Computed values

We ran r2SCAN meta-GGA on a recoiling Ga atom in GaN in P63mc (wurtzite structure, bonded to 4 N, 192-atom cell at 0 K, kicked about 3° off the line of one of its bonds, away from that neighbour, 67° from pointing at a bonded neighbour, 72° from the c axis, on a line that passes 1.3 Å from the Ga atom 4.3 Å ahead, one trajectory after a recoil of 24.8 eV) (remark: not checked against measurements) and found that its stored energy E_stored of the displacement damage after structural relaxation is 11.76 eV.
When CH₃CCHC(CH₂)O* dissociation into CH₃CCHCCH₂* + O* on ScSi(010) (Sc/Si termination, c < a < b setting) is calculated with harmonic transition-state theory on optB88-vdW//rev-vdW-DF2 (remark: the same calculation in rev-vdW-DF2 missed its lab check on barriers; the program warned about an electronic state), the log10 kb (s⁻¹ per site, unit coverages) at 300 °C is 0.3.
We ran DLPNO-CCSD(T)/CBS//B3LYP-D4 plus ωB97M-V/SMD solvation on the aqueous cleavage of the Si-H bond of Si(SiH3)F2-H (a cluster model of silicon) by OH⁻ (3 further explicit waters, etchant at 1 mol/L, associative path) (remark: this method missed its lab check; no saddle was found, so a constrained structure stands in for it; in ωB97M-V/SMD it lies below a neighboring minimum, so is no barrier from that side) and found that its activation free energy ΔG‡ from the isolated reactants to TS1 at 25 °C (H transfer with formation of the Si-O bond) is 34.5 kJ mol⁻¹.
When the reaction CH3* + H* → CH4(g) (recombinative desorption) at two neighbouring rebonded atoms at a step's foot (Si-CH3 and Ge-H) on otherwise Cl-saturated Si(001)(2×1) containing rebonded SB steps (4.73 nm² simulation cell) is calculated with HSE06-D3(BJ)//r2SCAN+rVV10 with a ωB97M-V cluster correction (remark: not checked against measurements), the reaction energy, final state = products on the surface before desorption is 1.82 eV.
We ran RPBE//rev-vdW-DF2 on the reaction NbCp(CO)4(g) + 2 SiH3N(CH3)2(g) → NbSi2(s) + 2 CH3NCH2(g) + 5/3 CH3CCH(g) + 4 CO(g) + 19/6 H2(g) (remark: this method missed its lab check, putting depositions too far uphill) and found that its reaction energy from total electronic energies is 6.02 eV, its ΔG at 200 °C with each gas at 1 bar is 0.14 eV, its ΔG at 300 °C with each gas at 1 bar is -0.95 eV and its ΔG at 400 °C with each gas at 1 bar is -2.03 eV.
When the gas-phase ion-pair formation e⁻ + HNiPr2 → NHiPr⁺ (rearranged) + iPr⁻ + e⁻ (parent molecule: diisopropylamine) is calculated with r2SCAN-D4//ωB97X-D3(BJ) (remark: not checked against measurements), the 0 K thermochemical threshold energy is 8.33 eV.
We ran B2GP-PLYP-D3(BJ)//ωB97X-D3(BJ) on the reaction PbOF(g) + e⁻ → PbO⁺(g) + F(g) + 2e⁻ (remark: not checked against measurements) and found that its 0 K thermochemical threshold energy is 11.89 eV.
We ran r2SCAN + T-matrix and Boltzmann transport on a Hf_Ga center in β-Ga₂O₃ (q = +1 defect on the Ga(oct) site, excl. free-carrier scattering, directional avg.) (remark: this method missed its lab check on dopants that give free carriers; the defect's scattering is probably a little low) and found that its defect concentration at which κ_latt(300 K) is 10% below its defect-free value is 3.1e+19 per cm³ and its defect concentration at which κ_latt(300 K) is 50% below its defect-free value is 7e+20 per cm³.